- indium gallium oxide (amorphous, 1 In per 5 Ga), In atom (bonded to 6 O; 3.06 Å from the defect) at interstitial H (charge -1; as H on metal; nearest metals Ga at 1.7 Å, In at 2.3 Å, Ga at 2.5 Å, In at 2.8 Å and In at 3.1 Å): HSE06 on r²SCAN geometries (remark: such values missed their lab check, which had only other elements; a learned potential made the glass; usually not the lowest form at this charge) ¹¹⁵In quadrupole coupling C_Q (eQV_zz/h) -163 MHz
- tetragonal SrTiO3 [I4/mcm], Cu on Ti's site, charge -2, spin 1/2, about C1 symmetry, nucleus: Cu with 6 O at 1.98 to 2.11 Å, part of the defect and with the most spin: DD-PBE0 on HSE06 geometries (remark: transition-metal guests' couplings missed their lab check; some of the distortion may be the host's own; the orbital term is left out, and may be large) ⁶³Cu anisotropic hyperfine constant b (A∥ = a + 2b) 282 MHz
- a-InGaZnO (In:Ga:Zn = 1:1:4), O atom (bonded to 1 In, 1 Ga and 2 Zn; 3.76 Å from the defect) at an O vacancy (charge +2; the missing O was bonded to 1 Ga and 3 Zn; nearest metals Zn at 2.2 Å, Zn at 2.4 Å, Ga at 2.4 Å, Zn at 2.6 Å and Ga at 3.1 Å): LAK on r²SCAN geometries (remark: such values missed their lab check; a learned potential made the glass) electric quadrupole coupling constant C_Q of the O-17 nucleus -2.27 MHz
- the reaction 3 Rh(CH2CHCH2)3(g) + 4/3 Si3H8(g) → Rh3Si4(s) + 9 CH3CHCH2(g) + 5/6 H2(g): ωB97M(2) with measured sublimation enthalpies and rev-vdW-DF2's formation energy of the solid (remark: the same calculation in ωB97M-V missed its lab check) reaction enthalpy at 298 K -11.32 eV
- Hf-substituted anatase TiO2 (2 Hf on Ti sites per 8 formula units), single stress-free SQS cell, C2/m, axes as in undistorted anatase, a ≤ b: DFT (LDA) (remark: not checked against measurements; functionals give different space groups) a 3.789 angstrom, length of lattice vector b 3.794 angstrom, cell length c 9.765 angstrom, V/Z 35.10 Å³, max(abs(α − 90°), abs(β − 90°), abs(γ − 90°)) 0.1 deg
- alpha-Al2O3 [#167], Ba-on-Al substitution (BaAl), RTA at 300 K, 1×10²⁰ cm⁻³ defects in the -1 charge state, Ba displaced from the lattice site on relaxation, without phonon–carrier scattering: r²SCAN + T-matrix and Boltzmann transport (remark: this method missed its lab check on dopants that give free carriers; the defect's scattering is probably a little low) upper cutoff frequency for 50% of the cumulative phonon thermal conductivity 4.6 THz, phonon mean free path at 50% cumulative thermal conductivity 37 nm
- orthorhombic Pca2₁ Hf0.5Zr0.5O2, (001) film, 0% biaxial strain, Hf16Zr16O64 SQS cell, homogeneous polarization switching via Pbcm with O crossing the cation planes: DFT-PBEsol (remark: the same calculation in r2SCAN+rVV10 missed its lab check; real films switch at far lower fields) intrinsic coercive field for forward switching, from the steepest slope of the energy path 16.4 MV/cm, intrinsic Ec from the steepest slope of the path (backward) 16.4 MV/cm
- peroxo species hosting self-trapped holes (charge state +2) in amorphous In-Ga-Zn-O (cation composition 5:1:6), within a few Å of an O site at the valence band maximum, originally coordinated to three Zn (1.96, 1.98, 2.00 Å) and one In (2.15 Å): DFT-r2SCAN (remark: a learned potential made the glass; not checked against measurements, and a related check on crystals missed; a single hole may be bound too weakly; one site in one model; includes a lasting rearrangement of the glass; a lower form of another sort isn't counted; the holes would rather be in the valence band) effective correlation energy U -0.76 eV
- rhombohedral BaTiO3, As interstitial defect (As_i): r²SCAN with HSE06 band edges (remark: a lower state may be missing; an unsure finite-size correction; the host's gap is unsure) transition level ε(+3/+5) measured from the VBM 1.24 eV, transition level ε(+3/+5) measured down from the CBM 2.72 eV
- zinc-blende ZnS(110), with one H2S for each top Zn, a third of them split into SH and H, reaction S-H* + MoO2Cl2 → S-MoO2Cl* + HCl (first ligand exchange), 1.22 nm² supercell: ωB97M-V//r²SCAN+rVV10 (remark: r2SCAN+rVV10 missed its lab check on barriers; the reference surface relaxed to a lower form) energy barrier measured from the adsorbed state 0.94 eV, apparent activation energy (TS relative to the separated reactants) 0.06 eV, reverse activation energy from the adsorbed products 0.71 eV, effective energy barrier including the desorption step (largest climb from any state to any later state) 0.94 eV
- pristine Ir(111), Zn atom (bonded to 3 Ir of the surface) of the adsorbed product of the step ZnEt* → Zn* + Et* (earlier: ZnEt2 dissociates at its bond to Et), coverage 0.98 × 10¹⁴ cm⁻²: r²SCAN ΔSCF on r²SCAN+rVV10 geometries (remark: not checked against measurements; the product may have lower forms) core-level Zn 2p3/2 binding-energy shift (relative to Zn bonded to 2 C in gaseous ZnEt2, after adding the adsorbate-free surface's work function) -1.80 eV, initial-state part of the Zn 2p3/2 shift (relative to Zn bonded to 2 C in gaseous ZnEt2, after adding the adsorbate-free surface's work function) 1.42 eV, final-state (screening) part of the Zn 2p3/2 shift (relative to Zn bonded to 2 C in gaseous ZnEt2, after adding the adsorbate-free surface's work function) -3.22 eV
- indium gallium oxide (amorphous, 1 In per 2 Ga), Ga atom (bonded to 6 O at 1.92 to 2.14 Å), quenched, defect-free, sample ID 1: HSE06 on r²SCAN geometries (remark: such values missed their lab check; a learned potential made the glass) ⁷¹Ga quadrupole coupling constant (C_Q) -14.6 MHz